tetragonal Pt$_2$IrGa [P4/nmm] / r²SCAN / crystal density 18.45 g/cm³ / signed distance to the hull of all other phases (positive above) 133 meV/atom / E$_{coh}$ 5.63 eV per atom / DOS at the Fermi level 0.57 per eV per atom
Ti on nitride planes Al·Al·Al·Al·Al·Al·Al·Al·Al on GaN at −2.4% strain, In in channel plane 3 / PBE (remark: planes in order from the GaN) / sheet electron density 27.5 10¹²/cm² / barrier height (mean) 1.72 eV / minimum rumpling of a nitride plane 0.61 Å / depth of the 2DEG in the channel 5.92 Å / subband splitting ΔE 1.19 eV
cubic MgRu$_2$Sb [Fm-3m], (110)-oriented surface / RPBE (remark: on (110), nearest to Ru) / RPBE activation energy for N$_2$ dissociation from the gas phase 1.65 eV / activation barrier E$_a$ for N$_2$(ads) dissociation calculated with the RPBE functional 2.25 eV / E$_{TS}$ for N$_2$ dissociation in RPBE 1.65 eV / DFT-RPBE energy of side-by-side N$_2$ dissociation products 1.00 eV
monoclinic LuInI$_4$ [C2/m] / r2SCAN+rVV10 / enthalpy of formation -1.15 eV per atom